{"compound": "wurtzite GaN", "space_group": "P63mc, hexagonal", "system": "arsenic substituting for nitrogen adjacent to calcium substituting for gallium, minimum-energy configuration at every charge state", "method": "HSE06", "remark": "a charge isn't stable at this strain; not checked against measurements", "formation enthalpy change of the defect in charge state +1 with +2% equibiaxial strain in the (001) plane, Fermi energy at the valence-band edge [meV]": -853}